DFT results

r2SCAN+SOC gives PtAg₅ in No. 123 a calculated energy band gap of 0.00 eV.
PBEsol predicts that the (100) facet of SrMg₂PtSi in No. 107 (8.8 Å film) has a calculated energy band gap of 0.00 eV.
HSE06 predicts that the (001) surface of V5Al2 in C2/m (6.6 Å film) has a calculated energy band gap of 0.00 eV.
HISS predicts that BaMgAsH in P3m1 has a calculated energy band gap of 2.77 eV.
HSE06 predicts that TaPd₂ in No. 69 has a calculated energy band gap of 0.00 eV.
HSE06 gives the (010) facet of SrCa₂Te₃ in No. 71 (9.6 Å film) a calculated energy band gap of 2.63 eV.
HSE06 predicts that the (100) facet of TiNi₃Al₄ in No. 139 (3.9 Å film) has a calculated energy band gap of 0.00 eV.
PBEsol gives the (110) surface of MnFe2CoNi2 in P4mm (6.9 Å film) a calculated energy band gap of 0.00 eV.
HISS gives Mo₃CP in No. 63 a calculated energy band gap of 0.00 eV.
HSE06 predicts that CaVGe₃ in No. 194 has a calculated energy band gap of 0.00 eV.
rev-vdW-DF2 gives HfZrTiSe₆ in No. 8 a calculated energy band gap of 0.00 eV.
HSE06 gives the (010) facet of InAlBP₃ in No. 44 (3.7 Å film) a calculated energy band gap of 1.72 eV.
PBEsol+D3(BJ) predicts that As₂SSe₂ in No. 166 has a calculated energy band gap of 0.00 eV. As measured, As2SSe2 (amorphous) has an optical gap of 1.62 eV (298 K, photon energy where absorption coefficient is about 8 cm-1, optical transmission).
HSE06 gives the (100) facet of ScHfSn in No. 129 (6.3 Å film) a calculated energy band gap of 0.00 eV.
HSEsol predicts that the (010) facet of La₃Pt₂NiZnSn₂ in No. 38 (12.9 Å film) has a calculated energy band gap of 0.00 eV.
r²SCAN predicts that V2MoFe in Fm-3m has a calculated energy band gap of 0.00 eV.
r²SCAN gives a 2D slab of Ge₂Si₁₀H₃ (with Br for the outermost H) a calculated energy band gap of 0.77 eV.
r2SCAN+D4+SOC predicts that Sb₅Se₈ in No. 216 has a calculated energy band gap of 0.00 eV.
optPBE-vdW gives the (110) facet of Ba₃Ga₂ in No. 15 (6.1 Å film) a calculated energy band gap of 0.00 eV.
r2SCAN0 predicts that calcium fluoride hydride in No. 216 has a calculated energy band gap of 7.16 eV.
BEEF-vdW gives HfTiGaSi₂ in No. 8 a calculated energy band gap of 0.00 eV.
PBEsol+D3(BJ) gives the (100) facet of Mg₂Au₂Ag in No. 127 (11.2 Å film) a calculated energy band gap of 0.00 eV.
HSE06@PBE predicts that dilithium metasilicate in No. 36 has a calculated energy band gap of 7.16 eV.
HSE06 gives the (112̄0) facet of ordered In₀.₂Ga₀.₈P₀.₂As₀.₈ in No. 160 (6.0 Å film) a calculated energy band gap of 0.93 eV.